Computed values

1. w-AlN:In with In at 16.7% of cation sites, (0001) film at -1% biaxial strain, one quasi-random Al40In8N48 cell, single domain: LDA (remark: the same calculation in r2SCAN+rVV10 missed its lab check) out-of-plane d33,f of a substrate-clamped film 3.38 pm/V
2. w-GaN:Gd with Gd at 8.33% of cation sites, (0001) film at +3% biaxial strain, one quasi-random Ga44Gd4N48 cell, single domain: r²SCAN (remark: the same calculation in r2SCAN+rVV10 missed its lab check) out-of-plane d33,f of a substrate-clamped film 4.83 pm/V
3. wurtzite AlN with Si on 6.25% of the cation sites and compensating vacancies on 2.08% of the cation sites, (0001) film at 0% biaxial strain, one quasi-random Al44Si3N48 cell, single domain: r²SCAN (remark: the same calculation in r2SCAN+rVV10 missed its lab check) out-of-plane d33,f of a substrate-clamped film 3.92 pm/V
4. polar orthorhombic (Pca21) Hf0.5Zr0.5O2 with Ge on 6.25% of the cation sites, (001) film at 0% biaxial strain, one quasi-random Hf15Zr15Ge2O64 cell, single domain, axis 1 the long one and 3 along the polarization as counted from fluorite: GGA-PBEsol (remark: not checked against measurements) out-of-plane d33,f of a substrate-clamped film -4.43 pm/V